First-principles data

According to LAK, K3NaMg4Sb4 (potassium sodium magnesium antimonide) [No. 107] (remark: doubtful: it includes the strain energy of another functional's geometry) has a ΔE_mix vs. P4/nmm NaMgSb and P4/nmm KMgSb of 9.258 meV/atom.